Crystal	Space group	System	Theory	Remark	E_surf [J/m²]	experimental value
rhombohedral GaCu2PtSc4	R-3m	(10-10) surface plane, slab thickness = 6.6 Å	r2SCAN+SOC	doubtful: it includes the strain energy of another functional's geometry	1.56	-
Nb2PtGa3	P63/mmc	(10-10) surface, 8.9 Å film	PET-MAD-S 1.6 (machine-learned potential)	-	1.71	-
Ag2InGaSe2Te2	C2	(100) surface, 12.5 Å film	PET-MAD-S 1.6 (machine-learned potential)	-	0.54	-
cubic Ni2LiSi	Fm-3m	(110) surface plane, slab thickness = 9.7 Å	PET-MAD-S 1.6 (machine-learned potential)	-	1.41	-
rhombohedral Cu2NiCo2	R-3m	(10-11) surface plane, slab thickness = 6.4 Å	EAM (force field)	-	1.97	-
rhombohedral Ni (nickel)	R-3m	(10-11) surface plane, slab thickness = 10.5 Å	DFT-r2SCAN	-	2.21	Ni (Fm-3m): mean surface energy = 1.81 J/m² (solid-vapor, at the melting point)
tetragonal PdNbTiHf	P4mm	(110) surface plane, slab thickness = 9.2 Å	DFT-PBEsol	-	2.12	-
WPt4	I4/m	(110) surface, 4.4 Å film	PET-MAD-S 1.6 (machine-learned potential)	-	2.35	-
monoclinic Al2Ga3InP6	C2	(100) surface plane, slab thickness = 17.6 Å	DFT-r2SCAN	-	0.96	-
rhombohedral Mo2VTi2	R-3m	(0001) surface plane, slab thickness = 13.5 Å	MACE-MPA-0 (machine-learned potential)	-	2.33	-
cubic Se (selenium)	Pm-3m	(111) surface plane, slab thickness = 12.9 Å	PET-OMat-S (machine-learned potential)	-	0.16	Se (P3121): mean surface energy = 0.291 J/m² (sessile drop)
monoclinic Bi3Ca2	C2/m	(110) surface plane, slab thickness = 12.0 Å	DFT-PBEsol	-	0.46	-
cubic BiInMg	F-43m	(110) surface plane, slab thickness = 7.4 Å	SG4	-	0.54	-
Zr5Te4	I4/m	(101) surface, 10.8 Å film	DFT-r2SCAN	-	1.21	-
Ca2NCl	P63/mmc	(11-20) surface, 3.6 Å film	DFT-HSE06	-	0.69	-
TiRu3Al2	Cmmm	(010) surface, 12.7 Å film	DFT-r2SCAN	-	2.34	-
tetragonal RuHf2	P4/mmm	(110) surface plane, slab thickness = 4.5 Å	HISS	doubtful: it includes the strain energy of another functional's geometry	2.11	-
tetragonal ZnAuMg6	I4/mmm	(100) surface plane, slab thickness = 9.1 Å	DFT-HSE06	doubtful: it includes the strain energy of another functional's geometry	0.75	-
rhombohedral GaFe6	R-3m	(0001) surface plane, slab thickness = 17.1 Å	DFT-PBEsol	-	3.22	-
rhombohedral Rh6Nb7	R-3m	(10-11) surface plane, slab thickness = 8.9 Å	DFT (LDA)	doubtful: it includes the strain energy of another functional's geometry	2.99	-
rhombohedral Zn2PdBa	R3m	(11-20) surface plane, slab thickness = 8.8 Å	rev-vdW-DF2	doubtful: it includes the strain energy of another functional's geometry	0.78	-
ZrZn3	P63/mmc	(0001) surface, 6.5 Å film	DFT-HSE06	doubtful: it includes the strain energy of another functional's geometry	1.53	-
monoclinic Mo4V	C2/m	(100) surface plane, slab thickness = 6.3 Å	HISS	doubtful: it includes the strain energy of another functional's geometry	3.54	-
monoclinic Bi2In3La	C2/c	(001) surface plane, slab thickness = 4.6 Å	DFT-PBEsol	-	0.55	-
tetragonal PtFe8	I4/mmm	(100) surface plane, slab thickness = 8.6 Å	MEAM (force field)	-	2.50	-
trigonal CdTlAsBr6	P312	(11-20) surface plane, slab thickness = 6.9 Å	HISS+SOC	doubtful: it includes the strain energy of another functional's geometry	0.02	-
rhombohedral Ca6Ba	R-3	(11-20) surface plane, slab thickness = 8.2 Å	DFT-PBEsol	-	0.56	-
monoclinic double perovskite NbScSr2O6	-	(010) surface plane, slab thickness = 11.4 Å	optPBE-vdW	doubtful: it includes the strain energy of another functional's geometry	1.34	-
Sr4Mg3Ag	P4/mmm	(110) surface, 5.7 Å film	DFT-PBEsol	-	0.51	-
trigonal In2Pd4Ti3	P-3m1	(10-10) surface plane, slab thickness = 7.7 Å	PBEsol+SOC	doubtful: it includes the strain energy of another functional's geometry	1.65	-
orthorhombic CoIr3	Imm2	(100) surface plane, slab thickness = 6.7 Å	DFT-PBEsol	-	3.31	-
NbW	Fd-3m	(111) surface, 14.8 Å film	HISS	doubtful: it includes the strain energy of another functional's geometry	3.41	-